Computed values

Calculations on LaCu₂BiO₂Se₂ in P4mm, tetragonal (biaxially strained by +1.5% in the (100) plane, cell otherwise fixed) with r2SCAN+D3(BJ) yield a calculated lowest direct bandgap of 0.388 eV.
Calculations on SrCaMgS₃ in C2/c, monoclinic (lattice parameters set to SrCaMgSe₃ values) with CAM-B3LYP yield a wavenumber of the lowest-lying optical phonon at the Brillouin zone centre (negative if imaginary) of -173.7 cm⁻¹.